Q: What does r2SCAN with spin–orbit coupling give for p-type transport in Nb2O3 (space group R-3, #148) (remark: The undoped crystal's own electrons and holes change the coefficient by 10 μV/K or more up to 10¹⁸ per cm³ at 300 K, up to 10²⁰ at 600 K and up to 10²⁰ at 900 K, and the second set's often at heavier doping and lower temperature too. Those values hang on the gap, and on giving electrons and holes the same relaxation time. r2SCAN usually makes a gap too narrow. HSE06 gives these bands a gap of 0.49 eV)?
A: The Seebeck coefficient at 900 K (doping 1e+18 per cm³) is 133 μV/K, the Seebeck coefficient at 900 K (doping 1e+19 per cm³) is 134 μV/K, the Seebeck coefficient at 900 K (doping 1e+20 per cm³) is 141 μV/K and the Seebeck coefficient at 900 K (doping 1e+21 per cm³) is 73 μV/K.

Task: estimate the r2SCAN+rVV10 result for HgZn3Te4 (space group Pmn2_1, #31).
Answer: mean phonon frequency (Hg) 62 cm-1, mean phonon frequency (Zn) 138 cm-1 and mean phonon frequency (Te) 115 cm-1